| crystal | space group | case | theory | remark | result |
|---|---|---|---|---|---|
| cubic Y2O3 | - | Hf incorporated on the Y sublattice, charge 0, spin 1/2, on the Y site with 6 O at a mean 2.28 Å, about C1 symmetry, nucleus: O with 4 Y at 2.21 to 2.29 Å, 4.47 Å from the atom with the most spin | PBEsol on HSE06 geometries | - | isotropic ¹⁷O HFCC -12.5 MHz; electron–nuclear dipolar coupling constant T for ¹⁷O (A∥ = A_iso + 2T) -2.91 MHz; site spin magnetisation (Voronoi-cell integration) 0.058 electrons |
| clean NiAl(110) | - | ordered monolayer of the phosphonic acid C8H19O3P (R-PO(OH)2 → RPO3* + H2, R = octyl) | BEEF-vdW on rev-vdW-DF2 geometries | this kind of calculation missed its lab check; at one density or more, the molecules pull a cation off the surface, and may etch it | grafting density σ with the lower energy per molecule (tested at 3.46 and 4.33) 3.46 molecules/nm² |
| interstitial H near the interface of Si3N4 on Si(111) | - | 0.6 Å into the amorphous Si3N4 from interface 1, bonded to 1 N at charge +1, bonded to 1 Si at charge -1, Fermi level at the VBM of Si, against H2 molecules | r²SCAN | one site in one model; its rebonding leaves an atom further out short of a bond; not checked against measurements | formation energy, charge state 0 1.06 eV |
| amorphous oxide with a metal composition of In:Ga:Zn = 4:1:1 | - | O atom (bonded to 4 In; 3.28 Å from the defect) at an O vacancy holding one H (charge +1; as H on metal; the missing O was bonded to 4 In; nearest metals In at 2.1 Å, In at 2.3 Å, In at 2.5 Å, In at 2.6 Å and Ga at 3.3 Å) | HSE06 on r2SCAN geometries | such values missed their lab check; a learned potential made the glass | ¹⁷O quadrupole coupling constant (C_Q) 3.23 MHz |
| reaction Ir(C2H4)2(Cp)* + O* → Ir(C2H4)2* + cyclo[CH(O)CHCHCHCH]* on Ir(100) | - | - | RPBE//rev-vdW-DF2 | this method puts whole depositions too far uphill; a bond is so stretched that an adsorbate may be little more than its pieces | ΔE of reaction with adsorbates at infinite separation -2.59 eV |
| monoclinic ZrO2 | No. 14 | Rh incorporated on the Zr sublattice, charge -2, spin 1/2, about C1 symmetry, nucleus: O with 3 Zr at 2.08 to 2.15 Å, 2.85 Å from the atom with the most spin | r2SCAN on HSE06 geometries | this charge is never the stable one; in a test radical the isotropic part was over 25% off the all-electron value | isotropic ¹⁷O HFCC -3.80 MHz; electron–nuclear dipolar coupling constant T for ¹⁷O (A∥ = A_iso + 2T) -1.03 MHz |
| β-Si3N4(10-10) (NH2: 4.5 nm⁻², NH: 4.5 nm⁻²) | - | band of the Si-N stretch of NH2 bonded to Si (2 modes per cell) at the reacting site before the step N-H* + SiMe3(NMe2) → N-SiMe3* + HNMe2, cell area 1.3 nm² | rev-vdW-DF2 | such values missed their lab check in r2SCAN+rVV10 | harmonic vibrational frequency (intensity-weighted average) 816 cm-1 |
| the reaction Al(CH3)3* + MoCl5* → Al(CH3)3Cl* + MoCl4* on Mo(111) | - | - | optB88-vdW//rev-vdW-DF2 | the same calculation in rev-vdW-DF2 missed its lab check; only an estimate, as no saddle converged; further bonds break past the saddle; the top lies below the separated reactants or products | activation energy Ea (reference: reactants adsorbed separately) 0.14 eV |
| the reaction Si2H6* → SiH3SiH2* + H* on Si-terminated MnP-type RhSi(011) (axes b < a < c) | - | - | harmonic transition-state theory on RPBE//rev-vdW-DF2 | an adsorbate has partly split; further bonds break past the saddle | log10 kb (s⁻¹ per site, unit coverages) at 300 °C 4.0 |
| dissociation of adsorbed SiH2I2 into adsorbed SiH2I and I on the Br-covered, Si-terminated TaSi2(10-12) surface (7.9 Br nm⁻²) | - | surface cell area 1.53 nm² | r2SCAN+rVV10//rev-vdW-DF2 | the same calculation in rev-vdW-DF2 missed its lab check on clean surfaces' barriers; the surface itself rearranges; an adsorbed state may be short-lived; it may split as it lands; the layer has a lower arrangement that the search missed; the layer rearranges into a higher form than its reference, and a lower one may exist; may include a further rebuilding of the surface; only an estimate, as no saddle converged | reaction barrier measured from the adsorbed reactant 2.84 eV |
| Pd migration in bulk Rh | - | - | r²SCAN | this method missed its lab check | Q (formation + migration) 3.57 eV |
| hydroxyl-terminated α-Al2O3(0001) at a bridging OH coverage of 15.3 nm⁻² | - | surface O atom (bonded to H and 2 Al, and to Al of the adsorbate; donating 2 H bonds to O; 0.1 Å above the adsorbate-free surface's top heavy atom) beside intact adsorbed Al(OMe)3, coverage 0.73 × 10¹⁴ cm⁻² | r2SCAN on r2SCAN+rVV10 geometries | - | net Bader charge of the oxygen atom in the ground state -1.55 e; net Bader charge of the core-ionized oxygen atom, core-hole charge included -0.96 e |
| bare (0001) face of low quartz (SiO2) terminated by siloxane groups | - | reaction WF6 → WF5* + F* (dissociative adsorption), 1.44 nm² supercell | r2SCAN+rVV10 | - | transition-state shift in the cell's outward dipole with respect to the surface before the reaction step -0.18 e Å |
| gas-phase abstraction from PtCl2(CO)2 by GeH3 to form PtCl(CO)2 and GeH3Cl | - | - | ωB97M-V//ωB97X-D3(BJ) | this method missed its lab check on activation energies; strong spin-orbit coupling is left out | activation enthalpy at 298 K relative to the separated reactants on the doublet surface -29.1 kJ/mol |
| Ge dangling bond backed by Si_2Ge, with added F, in the interface region of SiO2 on a strain-relaxed Si0.5Ge0.5(001) substrate | - | 1.4 Å deep in Si0.5Ge0.5, measured from interface 1 | r²SCAN | one site in one model; the site was built around H, so may be tight; a lower structure may be missing; not checked against measurements | defect passivation energy with a reservoir of F2 molecules and a mid-gap Fermi level in Si0.5Ge0.5 (negative for an exothermic reaction) -3.86 eV; reaction energy for defect + HF → passivated defect + 1/2 H2 (negative if exothermic), Fermi level at midgap of Si0.5Ge0.5 -1.04 eV |
| CH4/D0_23-ZrAl3(110) (Al-terminated) | - | - | optB88-vdW//rev-vdW-DF2 | the same calculation in rev-vdW-DF2 missed its lab check | adsorption energy, with more negative values meaning stronger binding -0.16 eV |
| silicon vacancy close to the Si(001)/HfSiO4 interface | - | Si region, 1.8 Å from its upper (001) boundary with HfSiO4 (interface no. 1), 4 Si in the site's first coordination shell | HSE06 | one site in one model; the defect moves or rebonds away from this site; its rebonding leaves an atom further out short of a bond | net spin magnetic moment in charge state -1 1 μB; d_min(Si–Si) across the vacancy, q = -1 2.37 Å; peak single-atom spin from Hirshfeld population analysis, on Si, in the -1 charge state 0.53 μB |
| dissociation of adsorbed CH3CH(CH3)OH into adsorbed CH3CH(CH3)O and H on Ru(0001) with 1.3 preadsorbed ethylbenzene molecules per nm² | - | 1.59 nm² cell, PhEt: ethylbenzene | RPBE//rev-vdW-DF2 | the reactant is unbound in this method, so this means little | reaction barrier measured from the adsorbed reactant 0.72 eV |
| cleavage of the Si-N bond in SiH(OH)2-NHSiH3 (Si3N4 cluster model) by aqueous F⁻ in the presence of NH4⁺ | - | 3 extra explicit H2O, [preassociated etchant] = 1 M, associative mechanism | LC-ωPBE-D3(BJ)/SMD//B3LYP-D4 | this method missed its lab check | ΔG of the product complex vs. separated reactants (25 °C) -5.5 kJ/mol |
| a-InGaO (In:Ga = 1:5) | - | O atom (bonded to 3 Ga; 3.32 Å from the defect) at an O vacancy (charge 0; the missing O was bonded to 2 In and 2 Ga; nearest metals Ga at 1.0 Å, Ga at 2.2 Å, In at 2.2 Å, In at 2.8 Å and Ga at 3.2 Å) | r²SCAN | such values missed their lab check; a learned potential made the glass | ¹⁷O quadrupole coupling constant (C_Q) 6.03 MHz; quadrupolar asymmetry parameter ηQ 0.13 |
| clean tantalum (110) surface | - | ordered monolayer of the phosphonic acid C8H19O3P (R-PO(OH)2 → RPO3* + H2, R = octyl) | optB88-vdW on rev-vdW-DF2 geometries | not checked against measurements; a small difference, which magnifies errors | reaction energy ΔEr per molecule inserted into the monolayer (from 3.72 to 4.35 molecules/nm², negative if downhill) -3.8 eV; reaction energy ΔEr per molecule inserted into the monolayer (from 4.35 to 5.21 molecules/nm², negative if downhill) -3.0 eV |
| monoclinic HfO2 | P21/c | C on O's site next to Ta on Hf's site, charge -2, spin 1/2, on the O site with 4 Hf at a mean 2.20 Å, about C1 symmetry, nucleus: O with 3 Hf at 2.13 to 2.24 Å and 1 Ta at 2.20 Å, 2.2 Å from the atom with the most spin | PBEsol on HSE06 geometries | - | isotropic ¹⁷O HFCC 0.57 MHz; electron–nuclear dipolar coupling constant T for ¹⁷O (A∥ = A_iso + 2T) -4.34 MHz; nuclear quadrupole coupling constant of ¹⁷O -1.20 MHz; site spin magnetisation (Voronoi-cell integration) 0.046 electrons |
| non-crystalline Ga2O3 | - | O atom (bonded to 3 Ga at 1.86 to 1.92 Å) (the lower in coupling of 2 such), quenched, defect-free, sample ID 6 | HSE06 on r2SCAN geometries | such values missed their lab check; a learned potential made the glass | ¹⁷O quadrupole coupling constant (C_Q) 5.85 MHz |
| aqueous-phase scission of the Si–Si bond in Si(OH)3-Si(OH)3 (a molecular model of silicon) by HF | - | associative pathway, 3 additional explicit waters, etchant concentration 1 mol/L | LC-ωPBE-D3(BJ)/SMD//B3LYP-D4 | this method missed its lab check | overall free-energy barrier ΔG‡ (25 °C, largest climb from the reactants or any earlier minimum) 101.2 kJ/mol; log₁₀(k_TST/s⁻¹) per bond (25 °C, [etchant] = 1 M) -4.9 |
| intermediate of the gas-phase ligand exchange Ir(acac)(cod) + BCl3 → Ir(cod)Cl + BCl2OC(CH3)(CHC(CH3)(O)) | - | singlet, with both the old and the new bonds; acac: acetylacetonate, cod: 1,5-cyclooctadiene | ωB97X-D3(BJ) | - | B-O bond distance (bond that forms during the reaction) 1.48 Å; Mayer bond index of the B-O bond that the reaction creates 0.83 |
| N-decorated V_O near the interface between amorphous HfO2 and monolayer MoS2 | - | 1.1 Å from interface 1 on the amorphous HfO2 side | HSE06+D3(BJ) | one site in one model; the defect moves or rebonds away from this site | net spin magnetic moment in charge state +3 0.00 μB; shortest bond length of the N atom, to O, charge state +3 1.430 Å; IAO atomic charge of N for the defect in charge state +3 -0.14 e |
| amorphous In-Ga-Zn oxide (In:Ga:Zn = 1:1:2) | - | O atom (neighbours Ga at 1.85 Å (which has 4 O), Zn at 1.99 Å (3 O), Zn at 2.07 Å (3 O), Zn at 2.10 Å (4 O); 2.45 Å from the defect) at an O vacancy (charge 0; the missing O was bonded to 1 Ga and 3 Zn; nearest metals Ga at 1.4 Å, Zn at 1.7 Å, Zn at 1.7 Å, Zn at 2.3 Å and Zn at 3.3 Å) | r2SCAN with half a core hole | such values missed their lab check; a learned potential made the glass | defect-induced shift of the same atom's O K-edge onset -0.43 eV; O K-edge XANES centroid shift (same atom, with defect minus without) -0.29 eV |
| Re | No. 194 | K dissolved | r²SCAN | this method missed its lab check on differences between solutes; may not be converged with the cell's size; this route is in doubt | equilibrium activation energy for diffusion by the vacancy mechanism, relative to its most stable site 3.68 eV |
| OC(O)CHCO_ads on platinum (111) | - | - | rev-vdW-DF2 | this method missed its lab check | formation energy E_f with respect to gaseous H2O, CH4 and H2 5.01 eV |
| glassy La2Si2O7 | - | reaction Si-O + HBr → Si-Br + H-O of one molecule with one Si-O bond, empty site before the molecule arrives, a chosen 1.63 Å Si–O bond whose attacked Si is bonded to 4 O and whose leaving O is bonded to 1 Si and 2 La at 103° and 134° to it | r2SCAN+rVV10 | a learned potential made the glass | QTAIM charge of the attacked Si center 3.21 e; partial charge (Bader) on the leaving O -1.54 e |
| hydrolysis of the Si–N bond in the silicon nitride cluster model Si(OH)3-NHSiH3 by water in aqueous solution | - | in pure water, 2 extra waters treated explicitly, associative pathway other than the most favorable one found | ωB97M-V/SMD//B3LYP-D4 | this method missed its lab check; ωB97M-V's Si-N barriers are far below those from measured etch rates | overall free-energy barrier ΔG‡ (25 °C, largest climb from the reactants or any earlier minimum) 102.5 kJ/mol |
| short-circuited Pt(001)/BaTiO3(001)/Pt(001) capacitor with a tetragonal P4mm film | - | 17 cation planes thick, ending in BaO, fcc Pt strained to fit the film, abrupt single-domain model, with Pb in place of all the outermost cations at its top interface, at the top electrode | r2SCAN+rVV10 | this method missed its lab check; includes any change in the interface's bonding | change in electron Schottky barrier height on polarization reversal (P away from minus toward the electrode) 0.23 eV; effective charge-screening length l_eff 0.029 Å |